{"compound": "ZrIn2", "space_group": "I41/amd", "method": "anisotropic Eliashberg theory in r²SCAN", "Tc within anisotropic Migdal-Eliashberg theory at the r2SCAN level [K]": 0.0}
{"compound": "Ge2Se3", "space_group": "P63/mmc", "method": "vdW-DF-cx", "calculated electronic band gap [eV]": 0.0, "expt.": "Ge2Se3 (amorphous): optical gap = 1.8 eV"}
{"compound": "KBaFeWO5F", "space_group": "C2", "method": "r²SCAN+U", "compression modulus [GPa]": 113}
{"compound": "NbAs", "space_group": "I41md", "method": "r2SCAN", "formation enthalpy [eV atom⁻¹]": -0.8}
{"compound": "Co13Al11", "space_group": "P4/mmm", "method": "r2SCAN", "formation enthalpy [eV atom⁻¹]": -0.5}
{"compound": "B6O7N5H11", "space_group": "P-1", "method": "HSE06+D3", "calculated minimum direct band gap [eV]": 6.26, "crystallographic density Dx [g/cm3]": 1.73, "energy above the lowest-energy combination of other phases [meV/atom]": 75}
{"compound": "orthorhombic Ga2Se3", "space_group": "Imm2", "method": "HSE06+D3", "calculated electronic band gap [eV]": 1.7, "expt.": "Ga2Se3 (β, Cc): band gap = 1.96 eV (300 K, indirect, electroabsorption)"}
{"compound": "LiAlSn3", "space_group": "P-4m2", "method": "r²SCAN+rVV10", "elastic shear modulus [GPa]": 28, "Young modulus [GPa]": 69}
{"compound": "Ag2MgGeS4(110) surface", "space_group": "I-4", "method": "r2SCAN", "E_surf [J/m2]": 0.6}
{"compound": "LiIn3GaP3TeS", "space_group": "P2", "method": "r²SCAN+rVV10", "cell volume per atom [Å³ per atom]": 25}
{"compound": "InNbS2", "space_group": "P-6m2", "method": "r2SCAN", "bulk resistivity at room temperature [μΩ-cm]": 71}
{"compound": "KNbO2F2", "space_group": "Ama2", "method": "r2SCAN", "elastic shear modulus [GPa]": 27, "Young modulus [GPa]": 69}
{"compound": "CuPSe", "space_group": "Pnma", "method": "r2SCAN", "cell volume per atom [Å³ per atom]": 19}
{"compound": "Li2MgB4", "space_group": "R-3m", "method": "r2SCAN", "elastic shear modulus [GPa]": 43, "Young modulus [GPa]": 102}
{"compound": "CsIn3Te4", "space_group": "C2/c", "method": "HSE06", "calculated electronic band gap [eV]": 1.6}
{"compound": "Cu5Zn3FeS9", "space_group": "P31m", "system": "(10-10) surface", "method": "r2SCAN", "E_surf [J/m2]": 0.5}
{"compound": "BiAl3S3", "space_group": "R3m", "method": "r²SCAN+rVV10", "crystallographic density Dx [g/cm3]": 3.88, "energy above the lowest-energy combination of other phases [meV/atom]": 100, "cohesive energy [eV atom⁻¹]": 4.08}
{"compound": "Hg3GeTe5", "space_group": "C2221", "method": "r²SCAN+rVV10", "cell volume per atom [Å³ per atom]": 34}
{"compound": "calcite-type AlBO3", "system": "gap: G0W0", "method": "MPB, on r²SCAN with the gap of G₀W₀@r²SCAN", "min. wavelength for anomalous dispersion (negative β2) in a waveguide [nm]": 459}
{"compound": "MgWSiN4", "space_group": "R3", "system": "no spin", "method": "r2SCAN", "compression modulus [GPa]": 149}
{"compound": "ZnGaAlGeN4", "space_group": "Pc", "system": "(010) surface", "method": "r2SCAN", "E_surf [J/m2]": 1.8}
{"compound": "AlSnSbO6", "space_group": "P312", "system": "temperature: 300", "method": "Boltzmann equation in r²SCAN", "directionally averaged lattice thermal conductivity κL at 300 K from the r2SCAN phonon BTE [W/mK]": 26.42, "smallest principal value of the lattice thermal conductivity tensor at 300 K calculated with the r²SCAN functional [W/mK]": 24.9, "κL anisotropy (max/min) at 300 K from the r²SCAN phonon BTE": 1.18, "average frequency-normalised phonon linewidth at 300 K (Boltzmann transport, r2SCAN) [%]": 0.66, "wave-like tunneling fraction of the lattice thermal conductivity at 300 K from the Boltzmann transport equation with r2SCAN [%]": 0.70}
{"compound": "Sc3Pt2AuSnSb2(10-12) surface", "space_group": "P3m1", "method": "r2SCAN", "remark": "may be polar", "E_surf [J/m2]": 1.4}
{"compound": "KBaPb2Hf2TiTaS12", "space_group": "Pm", "method": "r2SCAN", "net spin moment [μB/atom]": 0.0}